Simulation summary

tantalum phosphide TaP (I4₁md, no. 109), freestanding 0.57 nm (001) film, 4 atomic layers thick, inequivalent surfaces, Ta-terminated top covered by an ordered nitrogen overlayer at 9 atoms nm⁻², T = 300 K, current ∥ the more conductive in-plane ⟨100⟩ axis | RPBE on rescaled r²SCAN geometries (remark: not checked against measurements) | ballistic conductance per unit width G/W 6.49 G₀/nm | area-specific ballistic conductance G_bal/A 0.876 ×10¹⁵ S/m² | ballistic conductance per unit area normalised by its bulk value 17.4 | conductivity ratio σ/σ_bulk assuming equal, constant relaxation times 12.6
Re (P6₃/mmc, no. 194), freestanding 1.78 nm (0001) film, 8-layer slab at 300 K, current in the [11̄00] direction | PBEsol + non-self-consistent spin-orbit coupling on rescaled r²SCAN geometries (remark: not checked against measurements) | ballistic conductance per unit width at E − E_F = -0.2 eV 27.1 G₀/nm | ballistic conductance per unit width at E − E_F = -0.1 eV 25.9 G₀/nm | ballistic conductance per unit width at E − E_F = +0.1 eV 22.0 G₀/nm | ballistic conductance per unit width at E − E_F = +0.2 eV 21.3 G₀/nm
titanium silicide TiSi₂ (Fddd, no. 70), freestanding 0.62 nm (010) film, a < b < c, 9 atomic layers thick, both surfaces Si-terminated and cut 0.72 Å above the next Ti layer, ordered O adlayer of 4.9 atoms/nm² on the top surface, transport along [100] at 300 K | r2SCAN (remark: not checked against measurements; very sensitive to the Fermi level) | ballistic conductance per unit width G/W 1.51 G₀/nm | area-specific ballistic conductance G_bal/A 0.190 ×10¹⁵ S/m² | ballistic conductance per unit area normalised by its bulk value 0.283 | conductivity ratio σ/σ_bulk assuming equal, constant relaxation times 0.111 | ballistic conductance ratio G/G_clean (same crystallographic direction) 0.376
Au-Al compound AuAl₂ (Fm3̄m, no. 225), freestanding 2.97 nm (110) film, 14-layer slab at 300 K, current in the [11̄0] direction | RPBE on rescaled r²SCAN geometries (remark: not checked against measurements) | ballistic conductance per unit width G/W 24.7 G₀/nm | area-specific ballistic conductance G_bal/A 0.634 ×10¹⁵ S/m² | ballistic conductance per unit area normalised by its bulk value 0.907 | conductivity ratio σ/σ_bulk assuming equal, constant relaxation times 0.775
palladium silicide PdSi (Pnma, no. 62), freestanding 0.61 nm (001) film, 8 atomic layers thick, terminated on each side by Si 0.73 Å above the next Pd plane before relaxation, current in the [100] direction at 300 K | PBEsol on rescaled r²SCAN geometries (remark: not checked against measurements) | ballistic conductance per unit width G/W 2.83 G₀/nm | area-specific ballistic conductance G_bal/A 0.359 ×10¹⁵ S/m² | ballistic conductance per unit area normalised by its bulk value 0.593 | conductivity ratio σ/σ_bulk assuming equal, constant relaxation times 0.243
tungsten carbide WC (P6̄m2, no. 187), freestanding 0.71 nm (0001) film, conduction along [112̄0] at 300 K, ordered array of 6.8 fluorine adatoms per nm² on the upper face of 5 atomic layers ending in tungsten on both sides | PBEsol on rescaled r²SCAN geometries (remark: not checked against measurements) | ballistic conductance per unit width at E − E_F = -0.2 eV 4.80 G₀/nm | ballistic conductance per unit width at E − E_F = -0.1 eV 5.05 G₀/nm | ballistic conductance per unit width at E − E_F = +0.1 eV 5.35 G₀/nm | ballistic conductance per unit width at E − E_F = +0.2 eV 4.63 G₀/nm
niobium arsenide NbAs (I4₁md, no. 109), freestanding 0.68 nm (112) film, asymmetric slab of 6 atomic layers, ordered Cl adlayer of 3.2 atoms/nm² on the Nb-terminated top surface, T = 300 K, transport along [11̄0] | PBEsol on rescaled r²SCAN geometries (remark: not checked against measurements; functionals differ widely on its moments) | ballistic conductance per unit width at E − E_F = -0.2 eV 1.77 G₀/nm | ballistic conductance per unit width at E − E_F = -0.1 eV 2.48 G₀/nm | ballistic conductance per unit width at E − E_F = +0.1 eV 2.96 G₀/nm | ballistic conductance per unit width at E − E_F = +0.2 eV 2.98 G₀/nm
Pd-Al compound Pd₂Al₃ (P3̄m1, no. 164), freestanding 2.06 nm (0001) film, 20 atomic layers thick, terminated on each side by Al 1.02 Å above the next Pd plane before relaxation, current in the [11̄00] direction at 300 K | RPBE on rescaled r²SCAN geometries (remark: not checked against measurements) | ballistic conductance per unit width G/W 13.9 G₀/nm | area-specific ballistic conductance G_bal/A 0.516 ×10¹⁵ S/m² | ballistic conductance per unit area normalised by its bulk value 0.921 | conductivity ratio σ/σ_bulk assuming equal, constant relaxation times 0.954
tantalum nitride TaN (P6̄m2, no. 187), freestanding 3.03 nm (0001) film, 21 atomic planes, both outermost planes Ta, [112̄0] transport at 300 K | r2SCAN (remark: not checked against measurements; magnetic here, unlike the bulk, perhaps spuriously; functionals differ widely on its moments; another spin state competes) | ballistic conductance per unit width G/W 7.21 G₀/nm | area-specific ballistic conductance G_bal/A 0.184 ×10¹⁵ S/m² | ballistic conductance per unit area normalised by its bulk value 5.15 | conductivity ratio σ/σ_bulk assuming equal, constant relaxation times 5.22 | relative contribution of the majority spin channel to the total ballistic conductance 20 %
tungsten nitride W₂N (I4₁/amd, no. 141), freestanding 0.75 nm (101) film, 12 atomic layers thick, W termination on both surfaces, each cut 0.94 Å above the underlying N/W plane, T = 300 K, I ∥ [010] | RPBE on rescaled r²SCAN geometries (remark: not checked against measurements; functionals differ widely on its moments) | ballistic conductance per unit width G/W 5.57 G₀/nm | area-specific ballistic conductance G_bal/A 0.568 ×10¹⁵ S/m² | ballistic conductance per unit area normalised by its bulk value 0.643 | conductivity ratio σ/σ_bulk assuming equal, constant relaxation times 0.456 | relative contribution of the majority spin channel to the total ballistic conductance 56 %
Co (P63/mmc), free-standing 2.98 nm thick (10-10) film, 28 atomic layers, both faces Co-terminated and cut 0.71 Å above the next layer, 300 K, current along [1-210] | r²SCAN on rescaled PBEsol geometries (remark: not checked against measurements; a lower magnetic state may have been missed) | ballistic conductance per unit width G/W 41.6 G₀/nm | area-specific ballistic conductance G_bal/A 1.07 ×10¹⁵ S/m² | ballistic conductance per unit area normalised by its bulk value 1.01 | conductivity ratio σ/σ_bulk assuming equal, constant relaxation times 1.01 | relative contribution of the majority spin channel to the total ballistic conductance 52 %
hafnium silicide HfSi₂ (Cmcm, no. 63), freestanding 1.82 nm (001) film, 10-layer slab at 300 K, current in the [100] direction | RPBE on rescaled r²SCAN geometries (remark: not checked against measurements) | ballistic conductance per unit width at E − E_F = -0.2 eV 7.60 G₀/nm | ballistic conductance per unit width at E − E_F = -0.1 eV 7.30 G₀/nm | ballistic conductance per unit width at E − E_F = +0.1 eV 5.09 G₀/nm | ballistic conductance per unit width at E − E_F = +0.2 eV 4.07 G₀/nm